Within DFT-r2SCAN, an In atom (bonded to 5 O; to 6 O without the defect; 2.48 Å from the defect) at an O vacancy (charge 0; the missing O was bonded to 2 In and 2 Ga; nearest metals Ga at 1.6 Å, In at 1.8 Å, In at 2.5 Å, Ga at 2.8 Å and Zn at 2.9 Å) in amorphous oxide with a metal composition of In:Ga:Zn = 2:3:1 (remark: not checked against measurements; a learned potential made the glass; with the core hole its sign may differ) is found to have an In 1s XPS binding energy shift (initial-state approximation) referenced to the mean of all In sites in the defect-free film of 0.82 eV and an In 1s binding energy shift in the initial-state approximation, relative to the same atom without the defect of 0.84 eV. substitutional Al on an Si site at the coincidence interface between tetragonal MoSi2(110) and Ti(0001) (one solute atom per 0.71 nm², matched at 4:9 surface cells, rotated by 0.1°, Ti strained by 2.8% and 2.5%) was studied in RPBE (remark: not checked against measurements; an idealized interface, with no sites tried inside the Ti; a lower structure may exist), where its solute binding energy at the most stable site relative to a substitutional site in bulk MoSi2, negative if bound equals 0.24 eV. the gas-phase dissociative ionization e⁻ + Cr(C2H4)(CO)5 → Cr(CO)5 + C2H4⁺ + 2 e⁻ was studied in ωB97M-V//ωB97X-D3(BJ) (remark: not checked against measurements), where its E_th (thermochemical, 0 K) equals 11.34 eV. a single Sb adatom at an A step (with a square microfacet) of Co(0001) was studied in transition-state theory on RPBE (remark: the same calculation in r2SCAN+rVV10 missed its lab check on barriers), where its hopping rate per path for step descent at 25 °C equals 480 s⁻¹, its hopping rate per path for step descent at 100 °C equals 38000 s⁻¹, its hopping rate per path for step descent at 250 °C equals 5.4e+06 s⁻¹ and its hopping rate per path for step descent at 400 °C equals 8.5e+07 s⁻¹. A sulfur-on-nitrogen substitution paired with a sulfur-on-nitrogen substitution in BN (space group F-43m, No. 216) (in its lowest form at each charge) was studied in DD-r²SCAN (remark: the pair may not be bound; not checked against measurements), where its P_min (q = +2, E_F at VBM), lowest principal value of the elastic dipole tensor P_ij (P > 0 for expansion) equals 46.5 eV, its elastic dipole tensor, middle principal component, q = +2, E_F at VBM, positive if the defect expands the lattice equals 48.5 eV and its highest principal component of the elastic dipole tensor, P_max (charge state +2, Fermi level at the valence band maximum, positive for expansion of the host) equals 49.5 eV. Within DFT-HSE06, an Al vacancy near the interface of pseudomorphic Al0.5Ga0.5N on GaN(0001) (3.5 Å into the Al0.5Ga0.5N from interface 2, the N face, (000-1), of GaN against Al0.5Ga0.5N, at a site bonded to 4 N) (remark: one site in one model; the defect moves or rebonds away from this site; a broken-symmetry spin state; this method missed its lab check) is found to have an effective correlation energy U_eff at charge state +1 of -0.05 eV. Within RPBE//rev-vdW-DF2, the reaction CH3* → CH2* + H* on Ni-terminated δ-Ni2Si(100) (axes b < a < c) precovered with 7.6 CH3 per nm² (1.05 nm² cell) (remark: not checked against measurements; the layer rearranges into a higher form than its reference, and a lower one may exist; the search may have missed a lower arrangement of the layer) is found to have a Δ_rE for separately adsorbed species of 0.36 eV. A germanium-on-silicon substitution paired with a copper interstitial defect in quartz (SiO2) (space group P3_221, No. 154) (charge 0, spin 1/2, about C1 symmetry, nucleus: O with 2 Si at 1.65 to 1.66 Å and 1 Cu at 1.98 Å, 1.98 Å from the atom with the most spin) was studied in r²SCAN on HSE06 geometries (remark: this charge is never the stable one; the sign means little, as η is near 1), where its nuclear quadrupole coupling constant of ¹⁷O equals 4.63 MHz. Within PBEsol ΔSCF on HSE06 geometries, an Al atom (bonded to 4 N at 1.85 to 1.95 Å; 4.3 Å from the defect's centre; 1.3 Å into the Al0.25Ga0.75N from the interface at the N face (000-1) of Al0.25Ga0.75N) at interstitial H (charge +1; 5.1 Å into the Al0.25Ga0.75N from the interface at the N face (000-1) of Al0.25Ga0.75N) in a stack of Si3N4 on polar Al0.25Ga0.75N surfaces (remark: atoms' shifts narrowly missed their lab check; one small model of the interface; the frozen core made Al's shifts 12% off in test molecules) is found to have an Al 2p core-level shift relative to the same atom in the defect-free structure of 0.81 eV, an Al 2p core-level shift in the initial-state approximation, with respect to the same atom in the absence of the defect of 0.81 eV and a final-state (screening) contribution to the Al 2p binding energy shift relative to the same atom in the defect-free structure of 0.00 eV. aqueous Si–C bond cleavage by H2O, assisted by NH3, in the low-k organosilicate model cluster Si(OH)2F-CH3 (3 further explicit waters, etchant at 1 mol/L, associative path) was studied in LC-ωPBE-D3(BJ)/SMD//B3LYP-D4 (remark: this method missed its lab check; the change with temperature is unreliable), where its decadic logarithm of the Eyring–Polanyi rate per bond in s⁻¹ at 80 °C with etchant at 1 mol dm⁻³ equals -12.0. Within CCSD(T)//ωB97X-D3(BJ), the electron-attachment-induced fragmentation of vapor-phase WCl3Br2 into WCl2Br2⁻ and neutral Cl (remark: not checked against measurements; a large triples correction) is found to have an E_th (thermochemical, 0 K) of 0.35 eV. the second transition state in the aqueous cleavage of the Al-N bond of Al(OH)2(H2O)-NH2 (a cluster model of AlN) by H3PO4 (3 further explicit waters, etchant at 1 mol/L, a path on which the metal first binds the new group; at this point: Al-N breaks and H transfer) was studied in B3LYP-D4/C-PCM, where its Al–N distance to the leaving group equals 2.905 Å and its magnitude of the unstable-mode frequency equals 193 1/cm. A boron-on-aluminum substitution paired with a silicon-on-aluminum substitution in AlN (charge 0, spin 1/2, about C1 symmetry, nucleus: N with 1 B at 1.59 Å and 3 Al at 1.90 to 1.92 Å, 1.59 Å from the atom with the most spin) was studied in DD-PBE0 on HSE06 geometries, where its a_iso(¹⁴N) equals 14.0 MHz, its dipolar hyperfine coupling T of ¹⁴N (A∥ = A_iso + 2T) equals 1.98 MHz, its ¹⁴N quadrupole coupling constant e²qQ/h equals 1.41 MHz and its ∫(ρ↑ − ρ↓) dV over the atom's Voronoi cell equals 0.046 electrons. Within rev-vdW-DF2//r²SCAN+rVV10, EtSH adsorbed on fluorinated wurtzite ZnO(0001), with 5.6 bridging F per nm² (coverage 0.92 per nm², intact) (remark: not checked against measurements; the slab has an unscreened polarization field; a bond of the surface opens) is found to have an adsorption energy E_ads (negative = exothermic) of -1.04 eV. Within LAK on r²SCAN geometries, a Zn atom (bonded to 4 O; 3.09 Å from the defect) at interstitial H (charge +1; as a hydroxyl; nearest metals Zn at 2.4 Å, Zn at 2.4 Å, Zn at 2.5 Å, In at 2.8 Å and Ga at 2.8 Å) in amorphous oxide with a metal composition of In:Ga:Zn = 1:3:6 (remark: such values missed their lab check; a learned potential made the glass; includes a lasting rearrangement of the glass) is found to have a ⁶⁷Zn quadrupole coupling constant (C_Q) of -16.7 MHz. Within r²SCAN+rVV10, one H2O molecule in amorphous TiSi2O6 (at one cell's lowest site, centred 2.14 Å from the nearest atom of the undisturbed glass, closest contact O to Ti 2.24 Å, at rest) (remark: a learned potential made the glass; bonds of the glass change) is found to have a QTAIM charge of the molecule of 0.04 e, a largest bond distance within the molecule of 0.972 Å, a greatest distance moved by any atom of the glass of 0.61 Å and a strain energy stored in the glass of 0.51 eV. gaseous Sb(OMe)3 (name: trimethoxoantimony) was studied in binary-encounter-Bethe (BEB) theory on Hartree-Fock orbitals with an ωB97M-V threshold (remark: this method missed its lab check), where its maximum total EI cross section equals 16.2 Å². An O atom (neighbours Ga at 1.92 Å (which has 4 O), Ga at 1.98 Å (3 O), Ga at 2.03 Å (5 O), Zn at 2.18 Å (4 O); 2.8 Å from the defect) at interstitial H (charge -1; as H on metal; nearest metals Ga at 1.5 Å, Ga at 3.3 Å, Zn at 3.3 Å, Ga at 3.3 Å and Ga at 3.4 Å) in amorphous Ga-Zn oxide (Ga:Zn = 2:1) was studied in LAK ΔSCF on r²SCAN geometries (remark: not checked against measurements; a learned potential made the glass; usually not the lowest form at this charge; includes a lasting rearrangement of the glass; without the cell's charged background, about 0.2 eV higher per unit of positive charge), where its O 1s core-level binding energy shift relative to the O average in the defect-free film equals 0.73 eV. a freestanding (110)-oriented rutile SnO2 (P42/mnm) film 4 cation layers thick (2×1 cell, with 1 × (O replaced by 2 Cl) on each face per 43 Å² cell) was studied in one-shot HSE06 on r²SCAN+rVV10 orbitals and geometries (remark: not checked against measurements), where its surface energy per unit area (mean of both faces, relative to the crystal and free HCl and H2O at 0 K) equals 0.4 J m-2, its energy above bulk rutile (P42/mnm) plus free HCl and H2O at 0 K equals 149.0 meV per cation, its reaction energy relative to the bare film per O replaced by 2 Cl, consuming HCl and releasing H2O (negative if favorable) equals -2.068 eV and its ΔIP vs. bare film (bulk VBM reference, mean of both surfaces) equals 0.34 eV. the exchange reaction CoCl2(g) + AlH(CH3)2(g) → CoHCl(g) + Al(CH3)2Cl(g) was studied in collision-limit rate theory on PW6B95-D3(BJ)//ωB97X-D3(BJ) (remark: not checked against measurements; no saddle was found, and the real rate may be far lower; one step's saddle wasn't found in DFT; the pair may be trapped as a complex), where its log10 rate constant (upper bound, cm3 molecule-1 s-1, 100 °C, high-P limit) equals -9.5, its log10 rate constant (upper bound, cm3 molecule-1 s-1, 200 °C, high-P limit) equals -9.4, its log10 rate constant (upper bound, cm3 molecule-1 s-1, 300 °C, high-P limit) equals -9.4 and its log10 rate constant (upper bound, cm3 molecule-1 s-1, 400 °C, high-P limit) equals -9.3. Within PBE0-D3(BJ)//ωB97X-D3(BJ), the gas-phase reaction between MoBr4 and SiCl2 yielding the insertion product Mo(SiBrCl2)Br3 (remark: the same calculation in ωB97M-V missed its lab check on transition metals' reaction enthalpies) is found to have a reaction enthalpy ΔH_r (298 K) of -161.3 kJ/mol. Within harmonic transition-state theory on rev-vdW-DF2, the reaction Al(CH3)3I* → Al(CH3)3* + I* on Al-terminated D023-ZrAl3(110) (remark: this method missed its lab check on barriers; an adsorbate has partly split; only an estimate, as no saddle converged) is found to have a log10 of the rate constant of the forward reaction in s⁻¹ at 200 °C of 11.7, a log10 of the rate constant of the forward reaction in s⁻¹ at 300 °C of 11.9 and a log10 of the rate constant of the forward reaction in s⁻¹ at 400 °C of 12.1. Within RPBE//r²SCAN+rVV10, the etch step (*Ge)2(*SiF)GeF + HF(g) → (*Ge)2GeF2 + *SiHF (HF breaking the Ge-Si dimer bond) on Si0.5Ge0.5(100)-(2×1), with one F on each dimer atom (1.22 nm² cell) (remark: r2SCAN+rVV10 missed its lab check on barriers; one random arrangement of the alloy) is found to have an intrinsic barrier from the adsorbed state of 1.56 eV. Within r²SCAN with HSE06 band edges, interstitial Au in rhombohedral LaAlO3 (space group R-3c) (remark: a further charge may be stable; a lower state may be missing) is found to have a highest thermodynamically stable charge state of 3 e.